- hexagonal WSi₂N₄ (No. 194), Hᵢ center: r2SCAN+rVV10, against HSE06's band edges (remark: relaxed again to a c axis 7% shorter than its try's) E_f(H_i⁺, EF = E_VBM) 0.79 eV